alpha-quartz SiO2 in P3221, As on Si's site next to Mg on Si's site, in its lowest form at each charge / HSE06 (remark: the supercell may bias an open shell's anisotropy; not checked against measurements) / ε(0/-1) − E<sub>VBM</sub> at ΔV/V = -1.5% (hydrostatic): 2.145 eV / ε(0/-1) − E<sub>VBM</sub> at ΔV/V = +1.5% (hydrostatic): 2.197 eV / (0/-1) charge transition level above the VBM at -2% biaxial strain in the (001) plane: 2.075 eV / (0/-1) charge transition level above the VBM at +2% biaxial strain in the (001) plane: 2.268 eV / (0/-1) charge transition level above the VBM at -1% strain under uniaxial stress along [100], most favorable defect orientation: 2.169 eV / (0/-1) charge transition level above the VBM at +1% strain under uniaxial stress along [100], most favorable defect orientation: 2.207 eV